niobium metal (Nb) (space group Fm-3m, no. 225) was studied in optB86b-vdW (remark: doubtful: the cell is unstable against strain in DFT), where its C11 equals -19.75 GPa, its C12 equals 271.3 GPa and its C44 equals -60.17 GPa.
PdNiPb (space group P4/nmm) was studied in SevenNet-0 (machine-learned potential), where its C11 equals 134.8 GPa, its C12 equals 98.31 GPa, its C13 equals 105.1 GPa, its C33 equals 197.5 GPa and its C44 equals -16.22 GPa.
Within SevenNet-0 (machine-learned potential), NaPt3C (space group P6/mmm, no. 191) is found to have a C11 of 234.0 GPa, a C12 of 130.1 GPa, a C13 of 135.3 GPa, a C33 of 386.5 GPa and a C44 of -12.91 GPa.
Within rev-vdW-DF2, gallium(III) nitride (GaN) (space group P63/mmc, no. 194) is found to have a C11 of 336.2 GPa, a C12 of 215.1 GPa, a C13 of 1.14 GPa, a C33 of 18.82 GPa and a C44 of -2.41 GPa.